| formula | symmetry | case | functional | remark | result |
|---|---|---|---|---|---|
| BaYCuSe3 | Cmcm | N on Se's site, site 4c at 0 0.93 0.25 | r2SCAN+rVV10 with HSE06 band edges | further charges may be stable | unpaired electron count at charge 0 1; unpaired electron count at charge -1 0.00 |
| MgGeTeO6 | P-31c | substitutional antimony on the tellurium site | r2SCAN with HSE06 band edges | further charges may be stable | unpaired electron count at charge 0 1; unpaired electron count at charge -1 0.00 |
| Sr2MgTeO6 | C2/m | strontium monovacancy | r2SCAN with HSE06 band edges | - | unpaired electron count at charge -1 1; unpaired electron count at charge -2 0.00 |
| Ca4Al2Si2O11 | C2 | substitutional lithium on the calcium site, on the 2a site, fractional coordinates 0, 0, 0 | r2SCAN with HSE06 band edges | further charges may be stable | unpaired electron count at charge 0 1; unpaired electron count at charge -1 0.00 |
| K2Na4Be2O5 (potassium sodium beryllium oxide) | P4_2/mnm | beryllium monovacancy | r2SCAN with HSE06 band edges | - | unpaired electron count at charge +2 0.00; unpaired electron count at charge +1 1; unpaired electron count at charge 0 0.00; unpaired electron count at charge -1 1; unpaired electron count at charge -2 0.00 |
| niningerite (magnesium sulfide) | - | substitutional phosphorus on the sulfur site | r2SCAN with HSE06 band edges | - | unpaired electron count at charge +3 0.00; unpaired electron count at charge +1 0.00; unpaired electron count at charge 0 1; unpaired electron count at charge -1 0.00 |
| AgBi4F13 | I-4 | Bi vacancy | r2SCAN with HSE06 band edges | further charges may be stable | unpaired electron count at charge -2 1; unpaired electron count at charge -3 0.00 |
| Li4TaNb3O12 | R3 | Nb on Ta's site | r2SCAN with HSE06 band edges | further charges may be stable | unpaired electron count at charge +4 0.00; unpaired electron count at charge +3 1; unpaired electron count at charge 0 0.00 |